r2SCAN+rVV10 run on RbCaSbCl6 (P312) finished: electron mass (in the ab plane) = 1.5 m_e, electron mass (along c) = 1.1 m_e
r2SCAN+rVV10 run on Rb2InP (Amm2) finished: electron mass (along a) = 0.44 m_e, electron mass (along b) = 0.97 m_e, electron mass (along c) = 16 m_e
r2SCAN run on Eu(SO4)(OH) (P21/c) finished: electron mass (at 3° from a) = 12 m_e
r2SCAN run on Cu2FeGeSe4 (I-42m) finished: electron mass (in the ab plane) = 1.0 m_e, electron mass (along c) = 8.1 m_e
r2SCAN+rVV10 run on K(O2)F2 (C2/m) finished: electron mass (at 2° from [101]) = 3.8 m_e, electron mass (along b) = 46 m_e
r2SCAN+U run on CuCrW2O8 (C2/c) finished: electron mass (at 13° from the normal to the ab plane) = 1.9 m_e, electron mass (at 13° from a) = 4.0 m_e, electron mass (along b) = 6.5 m_e
r2SCAN+U+rVV10 run on Ti3SBr7 (P3m1) finished: electron mass (in the ab plane) = 1.9 m_e, electron mass (along c) = 22 m_e
r2SCAN+U+rVV10 run on C14H28CoN2O12 (P-1) finished: electron mass (at 15° from [1−10]) = 13 m_e, electron mass (at 10° from [011]) = 40 m_e